DFT results

Task: estimate the SevenNet-0 (machine-learned potential) result for aluminum replacing gallium in Ti3Cu2Ga (P4/mmm, tetragonal) (1/4 substitution).
Answer: substitutional energy 0.1 eV

Task: estimate the DFT (LDA) result for nitrogen replacing carbon in Ti3AlC (Cmcm, orthorhombic) (1/6 substitution) (remark: doubtful: it includes the strain energy of another functional's geometry).
Answer: substitutional energy -3.1 eV

Task: estimate the SevenNet-0 (machine-learned potential) result for zirconium replacing copper in La2Cu2O5 (Pbam, orthorhombic) (1/8 substitution).
Answer: substitutional energy -5.9 eV

Task: estimate the DFT-PBEsol result for tantalum replacing hafnium in Hf4InSn (P4/mcc, tetragonal) (1/16 substitution).
Answer: substitutional energy 0.6 eV

Q: What does HSE06+D3(BJ) give for hafnium replacing niobium in NbTe5 (Cmcm, orthorhombic) (1/6 substitution)?
A: The substitutional energy is -1.6 eV.

Task: estimate the DFT-PBEsol result for Ta substituting for Y (site 2 of 2) in Y3Zn2Ga4 (C2/m) (1 in 9).
Answer: substitutional energy 2.1 eV

Q: What does DFT-HSE06 give for zinc replacing silver in AgAl3As2Te2 (P-4m2, tetragonal) (1/4 substitution) (remark: doubtful: it includes the strain energy of another functional's geometry)?
A: The substitutional energy is 0.9 eV.

Task: estimate the rVV10 result for Sb substituting for S (site 3 of 4) in Pt4S4Se3Te (Pm) (1 in 8).
Answer: substitutional energy 0.4 eV